First-principles data

compound; symmetry; case; method; result
ScTi3Sb4; Fmmm; -; r²SCAN+rVV10; E_f -0.70 eV per atom
Zr2Ge3; Imma; -; r²SCAN; E_f -0.71 eV per atom
trigonal Co2LiRh; P-3m1; -; r²SCAN; E_f 0.03 eV per atom
orthorhombic CoCs2O3; Cmcm; -; r²SCAN; "shear elastic modulus 14 GPa; Young's modulus (Y) 36 GPa"
cubic Cs2F6Ni; Fm-3m; -; r²SCAN+U; net spin moment 0.00 Bohr magnetons per atom
Ni3B2; P4/mbm; dilute Mn solute; r²SCAN; "solution energy of Mn on the Ni site -0.74 eV; solution energy of Mn on the Ni site at saturation -0.06 eV; relaxation volume of Mn on the Ni site 1.7 Å3"
cubic Ba2MoNbO6; Fm-3m; -; r²SCAN+U; "D_calc 6.67 g/cm3; decomposition energy (negative if stable) -66 meV per atom"
BaPoO3; Imma; -; HSE06; theoretical E_g 0.34 eV